{"compound": "BiPtTe (bismuth platinum telluride)", "space_group": "P2₁3", "method": "r2SCAN+rVV10", "share of sunlight that a flat surface absorbs [%]": 45, "ratio of the second-greatest to the greatest of the three principal plasma energies": 1}
{"compound": "Na₄AuPb intermetallic", "space_group": "Fmmm", "method": "r²SCAN", "share of sunlight that a flat surface absorbs [%]": 43, "plasmonic quality −ε1/ε2 at 555 nm": 0.03, "reflectance at 555 nm [%]": 45, "transmittance of daylight through a film 10 nm thick [%]": 30, "contrast of the reflectance between polarisations at 555 nm [points]": 27}
{"compound": "ZrSiTe", "space_group": "P4/nmm", "method": "r²SCAN", "share of sunlight that a flat surface absorbs [%]": 58, "plasmonic quality −ε1/ε2 at 633 nm": 0.00, "reflectance at 633 nm [%]": 36, "transmittance of daylight through a film 10 nm thick [%]": 38, "contrast of the reflectance between polarisations at 633 nm [points]": 0}
{"compound": "LiAuSn intermetallic", "space_group": "P6₃/mmc", "method": "r2SCAN+rVV10", "share of sunlight that a flat surface absorbs [%]": 30, "plasmonic quality −ε1/ε2 at 1064 nm": 0.93, "reflectance at 1064 nm [%]": 72, "transmittance of daylight through a film 10 nm thick [%]": 20, "contrast of the reflectance between polarisations at 1064 nm [points]": 32}
{"compound": "CaCuGa intermetallic", "space_group": "Pnma", "method": "r²SCAN", "share of sunlight that a flat surface absorbs [%]": 37, "plasmonic quality −ε1/ε2 at 250 nm": 0.29, "reflectance at 250 nm [%]": 40, "transmittance of daylight through a film 10 nm thick [%]": 26, "contrast of the reflectance between polarisations at 250 nm [points]": 6, "ratio of the second-greatest to the greatest of the three principal plasma energies": 0.96}
{"compound": "PtAlSi", "space_group": "Pnma", "method": "r²SCAN", "share of sunlight that a flat surface absorbs [%]": 43, "plasmonic quality −ε1/ε2 at 633 nm": 0.00, "reflectance at 633 nm [%]": 45, "transmittance of daylight through a film 10 nm thick [%]": 30}
{"compound": "Mg₂HfB₆ (magnesium hafnium boride)", "space_group": "P6/mmm", "method": "r2SCAN+rVV10", "share of sunlight that a flat surface absorbs [%]": 51, "plasmonic quality −ε1/ε2 at 633 nm": 0.01, "reflectance at 633 nm [%]": 47, "contrast of the reflectance between polarisations at 633 nm [points]": 5}
{"compound": "CaRh₂Si₂ (calcium rhodium silicide)", "space_group": "I4/mmm", "method": "r²SCAN", "share of sunlight that a flat surface absorbs [%]": 44, "plasmonic quality −ε1/ε2 at 633 nm": 0.06, "reflectance at 633 nm [%]": 52, "transmittance of daylight through a film 10 nm thick [%]": 32, "contrast of the reflectance between polarisations at 633 nm [points]": 5, "mean ε2 of the transitions between bands from 800 to 2500 nm": 24.6}
{"compound": "Mg₄Hg₂In₂Te (magnesium mercury indium telluride)", "space_group": "I4/mmm", "method": "r²SCAN", "share of sunlight that a flat surface absorbs [%]": 19, "plasmonic quality −ε1/ε2 at 800 nm": 0.75, "reflectance at 800 nm [%]": 83, "transmittance of daylight through a film 10 nm thick [%]": 22}
{"compound": "CaPtP (calcium platinum phosphide)", "space_group": "P6̄m2", "method": "r²SCAN", "share of sunlight that a flat surface absorbs [%]": 46, "plasmonic quality −ε1/ε2 at 800 nm": 0.54, "reflectance at 800 nm [%]": 56, "transmittance of daylight through a film 10 nm thick [%]": 58, "contrast of the reflectance between polarisations at 800 nm [points]": 54, "ratio of the second-greatest to the greatest of the three principal plasma energies": 1}
{"compound": "Sc₂H₃Cl₂", "space_group": "R3̄m", "method": "r2SCAN+rVV10", "share of sunlight that a flat surface absorbs [%]": 71, "plasmonic quality −ε1/ε2 at 633 nm": 0.00, "reflectance at 633 nm [%]": 22}
{"compound": "Sc₂InC MAX phase", "method": "r²SCAN", "share of sunlight that a flat surface absorbs [%]": 48, "plasmonic quality −ε1/ε2 at 800 nm": 0.00, "reflectance at 800 nm [%]": 50, "transmittance of daylight through a film 10 nm thick [%]": 38, "contrast of the reflectance between polarisations at 800 nm [points]": 21, "ratio of the second-greatest to the greatest of the three principal plasma energies": 1}